DFT results

With r2SCAN+rVV10, we obtain for a surface O atom (bonded to Sn, and to Hf of the adsorbate; level with the adsorbate-free surface's top heavy atom) beside the adsorbed product of the step O-H* + HfCl4 → O-HfCl3* + HCl on hydroxylated rutile SnO2(110), with 4.7 terminal OH and 4.7 bridging OH per nm² (coverage 0.78 per nm²) (remark: the product may have lower forms) an O–Sn bond length of 1.98 Å and an interatomic distance of the O-Hf bond (substrate to adsorbate) of 1.89 Å.